Crystal, Space group, System, Method, Remark, ΔE_sub [eV]
Ga6PAs5, P3m1, "Be substituting for Ga (site 4 of 6), 1 in 18", PET-OMat-S+D3(BJ) (machine-learned potential), -, 0.59
Ge1 Sb2 Te4, R-3m, "bismuth on the antimony site (Bi(Sb)), 1 of 8 replaced", DFT-LDA, -, -0.01
AlB2-type TaB2, P6/mmm, "zirconium on the tantalum site (Zr(Ta)), biaxial ε∥ = +0.75% on (0001), doping level 1/8", GGA-PBE, -, -1.24
Bi3 Sb1 Te6, -, "selenium on the tellurium site (Se(Te)) (site 3 of 6) in a sheet, 1 of 12 replaced", GGA-PBE, -, -0.24
Ge1 Si1, I-4m2, "phosphorus on the silicon site (P(Si)) (next to 2 Ge and 2 Si), 1 of 15 replaced", DFT-LDA, -, 0.35
Ga5 In3 N8, P3m1, "manganese on the gallium site (Mn(Ga)) (site 3 of 5), 1 of 15 replaced", r²SCAN, doubtful: two programs disagree under PBEsol, 1.09
Cu1 Ga1 Se2, P3m1, "zinc on the gallium site (Zn(Ga)), 1 of 9 replaced", PBE+D3(BJ), doubtful: it includes the strain energy of another functional's geometry, -0.64
Mo1 S4 Ti1, R3m, "phosphorus on the sulfur site (P(S)) (site 2 of 4), 1 of 16 replaced", r2SCAN+D3(BJ), -, 2.39
Ge1 N4 Si2, P21/m, "gallium on the germanium site (Ga(Ge)), 1 of 4 replaced", MACE-MPA-0 (machine-learned potential), -, 0.45
Al2 N5 Sc2 Y1, R3m, "hafnium on the scandium site (Hf(Sc)) (site 2 of 2), 1 of 8 replaced", r²SCAN, doubtful, -0.50
Se4 Ta1 W1, P-6m2, "phosphorus on the selenium site (P(Se)) (next to 3 W), biaxial ε∥ = +0.5% on (0001), doping level 1/16", PBE+D3(BJ), -, 1.05
Mo1 S8 Ta1 W2, P-6m2, "nitrogen on the sulfur site (N(S)) (site 4 of 4), 1 of 24 replaced", PBE+D3(BJ), -, 1.36